Calculations on the reaction [C2H3O2]* + TiCl4 → Cl* + [C2H3O2]TiCl3* at a full inhibitor layer of acetic acid (bound by AcOH → C2H3O2* + ½ H2; 7.6 per nm²), less one molecule per cell, on bare Ru(0001) slab (1.57 nm² cell) with optB88-vdW//r2SCAN+rVV10 (remark: not checked against measurements) yield a reaction energy from the separated reactants to the adsorbed products of -1.49 eV. Calculations on the conversion of adsorbed MoOF₄ and adsorbed boron into adsorbed MoOF₃ and adsorbed BF on Mo(110) with RPBE//rev-vdW-DF2 (remark: this method puts whole depositions too far uphill) yield a reaction energy at infinite separation of the adsorbed species of -1.35 eV. Calculations on the bond scission of adsorbed PF₂ that gives PF* and F* on iridium (111) with RPBE//rev-vdW-DF2 (remark: not checked against measurements) yield a reaction energy at infinite separation of the adsorbed species of 0.62 eV. With rev-vdW-DF2, we obtain for H₂* + Cl* → HCl* + H* on TaSi₂ (101̄2), Si-terminated surface (remark: not checked against measurements) a reaction energy at infinite separation of the adsorbed species of 0.80 eV. With RPBE//rev-vdW-DF2, we obtain for H-H bond scission in adsorbed H₂ to give 2 H* on Rh(211) (remark: not checked against measurements) a reaction energy at infinite separation of the adsorbed species of -0.48 eV. With optB88-vdW//r2SCAN+rVV10, we obtain for the reaction hexyne → C6H10(CH3)* (in which the surface's Si-C bond parts, with what it took from the surface in brackets; hexyne = 3-hexyne) on SiOCH, modeled as methylated amorphous SiO₂ with 2.8 Si-CH₃ and 1.4 OH per nm² (1.45 nm² cell) (remark: not checked against measurements; one patch of a glass that a learned potential made; the slab may have a lower form) a reaction energy from the separated reactants to the adsorbed products of -0.53 eV. With optB88-vdW//r2SCAN+rVV10, we obtain for the reaction SiH2I2 → SiH2I* + I* on TiN(100) (clean surface) (1.16 nm² cell) (remark: not checked against measurements) a reaction energy from the separated reactants to the adsorbed products of -2.29 eV. With optB88-vdW//rev-vdW-DF2, we obtain for *AlHF₂ → *AlF₂ + *H on RuAl(100) (Al-terminated) (remark: this method puts whole depositions too far uphill) a reaction energy at infinite separation of the adsorbed species of 0.65 eV. Calculations on the reaction Al(CH3CH(CH3)O)Cl2* → AlCl2* + CH3CH(CH3)O* on Al-terminated γ-TiAl(110) with r2SCAN+rVV10//rev-vdW-DF2 (remark: this method puts whole depositions too far uphill; the slab's lower magnetic state isn't used) yield a reaction energy at infinite separation of the adsorbed species of 0.48 eV. With PBE0-D3(BJ) on r2SCAN+rVV10 geometries, we obtain for the reaction Si-C + HF → Si-F + H-C of one molecule with one Si-C bond in amorphous SiBCN with 8% H (modelled as Si28B24N54C8H10) (lowest found in a search over such bonds) (remark: the same calculation in r2SCAN+rVV10 missed its lab check on reaction energies; the glass is a bond-switching model; this glass's gap and easiest reactions may be those of defects; the attacked bond doesn't fully break) a net reaction energy E_rxn (reference: molecule in vacuum and empty glass matrix, negative values favorable) of -3.47 eV. With RPBE//rev-vdW-DF2, we obtain for Ta(CH₃O)₂* dissociation to Ta(CH₃O)* + CH₃O* on Al₃Ta(110)-Al (remark: this method puts whole depositions too far uphill) a reaction energy at infinite separation of the adsorbed species of 0.00 eV. With rev-vdW-DF2//r2SCAN+rVV10, we obtain for the reaction N-H* + CoCp2 → N-Co(C5H5)* + CpH (CoCp2 = bis(cyclopentadienyl)cobalt) on amorphous Si3N4 with 4.3 NH2 and 4.3 NH per nm² (1.16 nm² cell) (remark: not checked against measurements; its edge-sharing tetrahedra may be unusually reactive; its electronic state is in doubt; one patch of a glass that a learned potential made; the slab has a lower form) a ΔE_rxn (separated reactants → separated products) of 1.72 eV and a by-product desorption energy of 1.84 eV. Calculations on the reaction O-H* + HfCl4 → O-HfCl3* + HCl at a full inhibitor layer of acetic acid (bound by AcOH + OH* → C2H3O2* + H2O; 6.7 per nm²), less one molecule per cell, on amorphous HfO2 with 6.7 OH per nm² (1.19 nm² cell) with ωB97M-V//r2SCAN+rVV10 (remark: not checked against measurements; one patch of a glass that a learned potential made) yield a ΔE_rxn (separated reactants → separated products) of -1.47 eV. Calculations on the reaction Sc(Me-amd)(Cp)* → Sc(Me-amd)* + (Cp)* on Al/Sc-terminated Al3Sc(111) (Me-amd: N,N'-dimethylacetamidinate) with r2SCAN+rVV10//rev-vdW-DF2 (remark: this method puts whole depositions too far uphill) yield a reaction energy at infinite separation of the adsorbed species of 0.85 eV. With optB88-vdW//rev-vdW-DF2, we obtain for CH₃CH(CH₃)NC(CH₂)NC(CH₃)CH₃(ads) → CH₃CH(CH₂)NC(CH₂)NC(CH₃)CH₃(ads) + H(ads) on NiSi(111) with mixed Ni/Si termination (remark: not checked against measurements; the surface itself rearranges) a reaction energy at infinite separation of the adsorbed species of -0.77 eV. Calculations on the etch step (*Si)2(*SiF)SiF + HF(g) → (*Si)(*SiF)SiF2 + *SiH (HF breaking the Si-Si back bond; doped with P; P in place of a subsurface Si, two bonds from the site) on (100) silicon with a 2×1 dimer reconstruction and every dimer atom singly F-terminated (1.18 nm² cell) with RPBE//r2SCAN+rVV10 (remark: not checked against measurements; a state is metallic, and so sensitive to the k-mesh; for very heavy doping, and the dopant's effect is uncertain by about 0.1 eV) yield an E(product) − E(separated reactants) of -0.08 eV.